Simulation summary

Na3PtAg2Sn3 [Pnma] was studied in r2SCAN meta-GGA, where its net spin moment equals 0.00 Bohr magnetons per atom.